near-interfacial V_O in an amorphous SiO2/InGaZnO4 bilayer, both layers amorphous, distance to interface 2 = 0.7 Å, in a-InGaZnO4, nearest neighbors 1 × In, 1 × Si, 1 × Zn / HISS (remark: one site in one model; one charge is only metastable; the glass itself may hold the carrier; the same calculation in HSE06 missed its lab check) / +1/0 CTL referenced to the VBM of amorphous InGaZnO4: 3.69 eV